formula  space group  case  functional  strain energy Es [meV per atom]  uniaxial stress (tension positive) [GPa]
tetragonal MgHg2Te3  I-4m2, #119  -0.8% uniaxial strain along [110]  DFT-r2SCAN  0.158  -0.179